Task: estimate the hybrid DFT (HSE06) result for a random alloy of Sr2V0.75Ru0.25O4 (I4/mmm) (remark: One of its two starts of the spins gave no result, and may have been far lower, so its energies are only upper limits).
Answer: calculated E_gap 1.92 eV

Q: What does DFT (r2SCAN) give for In2TiO5 (Pnma)?
A: The calculated E_gap is 2.75 eV.

Task: estimate the r2SCAN+U result for Ag₂MnO₈SrV₂ (C2/c, No. 15).
Answer: calculated E_gap 1.99 eV

Q: What does r2SCAN+rVV10 give for CrTe₄Ti (C2/m, No. 12)?
A: The calculated E_gap is 0.00 eV.

Q: What does hybrid DFT (HSE06) give for a random solid solution of Sc₀.₃₅In₀.₆₅TaO₄ (P2/c, No. 13)?
A: The calculated E_gap is 5.44 eV.

Q: What does hybrid DFT (HSE06) give for a random solid solution of Cu₂ZnSn₀.₆₂₅Ge₀.₃₇₅S₄ (Pmn2₁, No. 31)?
A: The calculated E_gap is 1.41 eV.

Task: estimate the r2SCAN+rVV10 result for P₂S₄Zr₅ (R-3m, No. 166).
Answer: calculated E_gap 0.00 eV

Q: What does hybrid DFT (HSE06) give for a random solid solution of LaY₀.₈₇₅Ti₀.₁₂₅O₃ (Pnma, No. 62)?
A: The calculated E_gap is 2.81 eV.